Tl2MnSnTe4 [I-42m, No. 121] (+1% (001) biaxial strain) was studied in PBEsol, where its magnetization M equals 0.00 μ_B/atom. MnCo4Pd [P3m1, No. 156] was studied in PBEsol (remark: doubtful), where its magnetization M equals 0.89 μ_B/atom. NbV3CN3 [P3m1, No. 156] was studied in PBEsol, where its magnetization M equals 0.07 μ_B/atom. Within HSE12s, Ba3SrFe2Se9 [P3m1] (remark: not the ground state) is found to have a magnetization M of 0.01 μ_B/atom.